Computed values

HfO2 in space group Pca2₁ (No. 29) (εxx = εyy = -2% referred to the polar phase's (111) plane, this phase's own lowest-energy orientation) was studied in HSE06 on r2SCAN+rVV10 geometries (remark: not checked against measurements), where its theoretical energy band gap equals 6.2 eV. Within HSE06 on r2SCAN+rVV10 geometries, rock salt ZnO with Mg on 16.7% of the cation sites (stress-free, one quasi-random Zn40Mg8O48 cell) (remark: this method missed its lab check) is found to have a theoretical energy band gap (counting any defect levels) of 3.2 eV. the non-centrosymmetric Pca2_1 polymorph of bulk Hf0.5Zr0.5O2 (ordered alloy, at +1% biaxial strain in its (001) plane) was studied in LDA on r2SCAN+rVV10 geometries (remark: not checked against measurements), where its theoretical energy band gap equals 4.0 eV. rutile TiO2 ((101) film strained 25% of the way to the lattice of SnO2, space group P21/c) was studied in DFT (LDA) (remark: not checked against measurements; its symmetry isn't settled), where its theoretical energy band gap equals 1.8 eV. vacancy-compensated Ti-doped zinc-blende GaN (Ti on 18.8% and vacancies on 6.25% of cation sites) (σ = 0, single SQS configuration, Ga36Ti9N48) was studied in DFT (r2SCAN) (remark: the same calculation in HSE06 missed its lab check), where its theoretical energy band gap (counting any defect levels) equals 1.8 eV. rutile-type TiO2 with 1 Ge substituted for Ti per 8 formula units ((001) film, +2% epitaxial strain, P-1 structure) was studied in DD-PBE0 on r2SCAN+rVV10 geometries (remark: not checked against measurements), where its theoretical energy band gap equals 3.2 eV. (Zn, Ta)-codoped AlN in the rocksalt structure (8.33% and 4.17% of cation sites, respectively) (σ = 0, single SQS configuration, Al42Zn4Ta2N48) was studied in DFT (LDA) (remark: the same calculation in HSE06 missed its lab check), where its theoretical energy band gap (counting any defect levels) equals 1.4 eV. an antiparallel bilayer of CdI2-type PbCl2 on InSe in AbbA CbA stacking (atomic planes listed from the bottom, A/B/C for anions, layers strained to share one in-plane unit cell) was studied in HSE06 on r2SCAN+rVV10 geometries (remark: not checked against measurements), where its theoretical energy band gap equals 2.1 eV. wurtzite GaN with Gd on 16.7% of the cation sites ((0001) film at +2% biaxial strain, one quasi-random Ga40Gd8N48 cell, uniform polarization reversal through the layered hexagonal structure) was studied in HSE06 on r2SCAN+rVV10 geometries (remark: 4f levels left out), where its theoretical energy band gap (at the transition state) equals 2.5 eV. Within DD-PBE0 on r2SCAN+rVV10 geometries, Sr2ZrO4 (No. 138) is found to have a theoretical energy band gap of 5.6 eV. Within HSE06 on r2SCAN+rVV10 geometries, zinc blende Al0.75Sc0.25N with B on 8.33% of the cation sites (stress-free, one quasi-random Al32Sc12B4N48 cell) (remark: this method missed its lab check) is found to have a theoretical energy band gap (counting any defect levels) of 3.1 eV. the P21/c monoclinic phase of ZrO2 with Ti dopants occupying 6.25% of cation sites (epitaxial constraint: polar phase (111), biaxial strain +2%, orientation of lowest energy for this phase, 1 SQS, Zr30Ti2O64) was studied in HSE06 on r2SCAN+rVV10 geometries (remark: not checked against measurements), where its theoretical energy band gap (counting any defect levels) equals 4.9 eV. HfO2:Al,F (P21/c monoclinic) with 6.25% cation-site Al and 3.12% anion-site F (σ = 0, single SQS configuration, Hf30Al2O62F2) was studied in DFT (r2SCAN) (remark: not checked against measurements), where its theoretical energy band gap (counting any defect levels) equals 4.6 eV. Within HSE06 on r2SCAN+rVV10 geometries, wurtzite Al0.75Sc0.25N with Ca on 4.17% of the cation sites and Zr on 4.17% of the cation sites (stress-free, one quasi-random Al32Sc12Zr2Ca2N48 cell, uniform polarization reversal through the layered hexagonal structure) is found to have a theoretical energy band gap (at the transition state) of 2.9 eV. Hf0.5Zr0.5O2 in the monoclinic P21/c structure, Ca content 3.12% of cation sites, oxygen-vacancy content 1.56% compensating and 3.12% uncompensated, per oxygen site (σ = 0, single SQS configuration, Zr16Hf15CaO61) was studied in hybrid DFT (HSE06) (remark: not checked against measurements), where its theoretical energy band gap (counting any defect levels) equals 1.4 eV. the SnS-type phase of monolayer SnS (+1% equibiaxial strain, relaxation seeded with a polar structure) was studied in HSE06 on r2SCAN+rVV10 geometries (remark: not checked against measurements), where its theoretical energy band gap equals 2.3 eV. rock-salt AlN doped with 16.7 at.% Er (cation basis) (σ = 0, single SQS configuration, Al40Er8N48) was studied in HSE06 on r2SCAN+rVV10 geometries (remark: this method missed its lab check; 4f levels left out), where its theoretical energy band gap (counting any defect levels) equals 3.2 eV. titanium-doped Hf0.5Zr0.5O2 in the polar Pca2_1 phase, Ti on 6.25% of cation sites ((111) film with εxx = εyy = 0% in the film plane, one Hf15Zr15Ti2O64 SQS supercell, all polar units switched together via the tetragonal phase) was studied in HSE06 on r2SCAN+rVV10 geometries, where its theoretical energy band gap (at the transition state) equals 4.9 eV. m-Hf0.75Zr0.25O2 (space group P21/c) with uncompensated oxygen vacancies at 1.56% of oxygen sites (σ = 0, single SQS configuration, Hf24Zr8O63) was studied in HSE06 on r2SCAN+rVV10 geometries (remark: not checked against measurements), where its theoretical energy band gap (counting any defect levels) equals 2.5 eV. Within HSE06 on r2SCAN+rVV10 geometries, a bilayer of α-In2Se3 (fourfold side down) in AbBcA BaAcB stacking (stacking listed bottom to top, anions in uppercase) (remark: not checked against measurements; a layer's own planes slip at some shifts, so it may keep its form only by symmetry) is found to have a theoretical energy band gap of 0.2 eV. Within HSE06 on r2SCAN+rVV10 geometries, SrTiO3 perovskite (film orientation: (001), biaxial strain: 0%, space group: Cc, No. 9) (remark: not checked against measurements; its symmetry isn't settled) is found to have a theoretical energy band gap of 3.5 eV. Pca2₁ Hf0.5Zr0.5O2 with 6.25% Y on cation sites, compensated by vacancies on 1.56% of O sites (σ = 0, single SQS configuration, Hf15Zr15Y2O63) was studied in DFT (r2SCAN) (remark: not checked against measurements), where its theoretical energy band gap (counting any defect levels) equals 3.9 eV. Si-doped wurtzite GaN with Si on 6.25% of cation sites and charge-compensating vacancies on 2.08% of cation sites (σ = 0, Ga44Si3N48 SQS (one configuration), homogeneous P reversal, wurtzite → h-BN-like → inverted wurtzite) was studied in HSE06 on r2SCAN+rVV10 geometries, where its theoretical energy band gap (at the transition state) equals 2.6 eV. Within HSE06 on r2SCAN+rVV10 geometries, Mg-Hf co-doped wurtzite AlN with 25% Mg and 25% Hf on the cation sites (σ = 0, Al24Mg12Hf12N48 SQS (one configuration), homogeneous P reversal, wurtzite → h-BN-like → inverted wurtzite) is found to have a theoretical energy band gap (at the transition state) of 2.3 eV. Within HSE06 on r2SCAN+rVV10 geometries, Zn-doped zincblende GaN (6.25% cation substitution) with charge-compensating vacancies on 2.08% of the N sites (σ = 0, single SQS configuration, Ga45Zn3N47) (remark: this method missed its lab check) is found to have a theoretical energy band gap (counting any defect levels) of 1.8 eV. Within HSE06 on r2SCAN+rVV10 geometries, defective WZ Al0.67Sc0.33N ([V_cation] = 4.17% of cation sites, [V_N] = 4.17% of N sites, mutually compensating) (σ = 0, single SQS configuration, Al30Sc16N46) (remark: this method missed its lab check) is found to have a theoretical energy band gap (counting any defect levels) of 2.8 eV. Within HSE06 on r2SCAN+rVV10 geometries, polar orthorhombic (Pca21) HfO2 with Mn on 9.38% of the cation sites and compensating vacancies on 4.69% of the O sites (stress-free, one quasi-random Hf29Mn3O61 cell) (remark: not checked against measurements; the polar phase is strongly distorted) is found to have a theoretical energy band gap (counting any defect levels) of 3.8 eV. perovskite-type SrTiO3 in which lanthanum replaces 3 of the strontium atoms and aluminum replaces 3 of the titanium atoms in 8 formula units (SQS, no configurational averaging, zero stress, space group: P1) was studied in r2SCAN+rVV10 (remark: not checked against measurements), where its theoretical energy band gap equals 2.3 eV. w-Al0.75Sc0.25N:Y with Y at 16.7% of cation sites ((0001) film, εxx = εyy = +2%, single SQS cell (Al28Sc12Y8N48)) was studied in HSE06 on r2SCAN+rVV10 geometries (remark: this method missed its lab check), where its theoretical energy band gap (counting any defect levels) equals 3.9 eV. Within r2SCAN+rVV10, scandium-doped ZrO2, monoclinic P21/c polymorph, 6.25% cation-site substitution, 1.56% of O sites vacant as compensation (epitaxial constraint: polar phase (001), biaxial strain +3%, orientation of lowest energy for this phase, 1 SQS, Zr30Sc2O63) (remark: not checked against measurements) is found to have a theoretical energy band gap (counting any defect levels) of 3.9 eV. Within DFT (r2SCAN), Be+Hf co-substituted AlN in the zinc blende structure (cation site fractions: Be 4.17%, Hf 4.17%) (σ = 0, single SQS configuration, Al44Be2Hf2N48) (remark: the same calculation in HSE06 missed its lab check) is found to have a theoretical energy band gap (counting any defect levels) of 3.2 eV. Within HSE06 on r2SCAN+rVV10 geometries, a 5-layer stack of WS2 in AbA BaB CbC BcB CbC stacking (stacking listed bottom to top, anions in uppercase) (remark: not checked against measurements) is found to have a theoretical energy band gap of 1.7 eV.